DFT results

formula	space group	method	result
InSr5Si2	I4/mcm, tetragonal	DFT-r2SCAN	elastic stiffness constant C11 58.2 GPa; elastic stiffness constant C12 17.0 GPa; elastic stiffness constant C13 19.7 GPa; elastic stiffness constant C33 46.1 GPa; elastic stiffness constant C44 18.6 GPa; elastic stiffness constant C66 29.4 GPa
Al2CaSiO6	C2/c, monoclinic	DFT-r2SCAN	elastic stiffness constant C46 -7.7 GPa